Compound	Space group	Functional	Width of hyperbolic range [eV]	Mean interband ε2 from 800 to 2500 nm
La4Zn2N	C2/m	r2SCAN	0.00	40
MgIn4Sn3	Immm	r2SCAN	0.00	75
CaIr5Zn7	Imm2	r2SCAN	0.00	47
Ca2Ni4ZnGe3	P-4m2	r2SCAN	0.00	33
CaYGa	Cmcm	r2SCAN	0.00	27
ordered Ba0.75Sr0.25	P4/mmm	r2SCAN	0.00	21
La4ZnAl3	R-3m	r2SCAN	0.00	30
YRhGa6	P4/mmm	r2SCAN	0.00	38
SrNi3Zn2	P6/mmm	r2SCAN	0.00	33
Cu2Zn4Al	Cmmm	r2SCAN	0.00	48
Rh2PtSb	Immm	r2SCAN	0.00	38
CuZn3Al12	P4/mmm	r2SCAN	0.00	34
Ti2AgC	P63/mmc	r2SCAN	0.00	41
Ag8InGa2	C2/m	r2SCAN	0.00	40
CaPd2As2	P4/mmm	r2SCAN	0.00	23
TaMo6	I4/mmm	r2SCAN	0.00	54
La3Al2Si4	C2/m	r2SCAN	0.00	39
Mg2TiTaN4	P2/m	r2SCAN	0.34	0.46
Ba2MgAu	Amm2	r2SCAN	0.00	39
ordered Sr2.5Ca0.5Zn2	P4/mmm	r2SCAN	0.00	29
Ca2Pd5Zn4	Fmmm	r2SCAN	0.00	33
Ba2PdGa3Sn4	P-4m2	r2SCAN	0.00	36
Mg4Au3	R-3m	r2SCAN	0.00	46
KCu4As2	R-3m	r2SCAN	1.02	6.1
Sr2MgAu3Ga4	P-4m2	r2SCAN	0.00	28
ScNiAl4	Pmma	r2SCAN	0.00	37
Y2NiRh	P4/mmm	r2SCAN	0.00	26
Nb4MoMn	P4/mmm	r2SCAN	0.00	43
LiScTl2	P4/mmm	r2SCAN	0.00	23
Mg2Ni2AuZn5	P4/mbm	r2SCAN	0.00	48
BaPt4Ga4	P42/nmc	r2SCAN	0.00	50
Sr2PdPt	P4/mmm	r2SCAN	0.00	29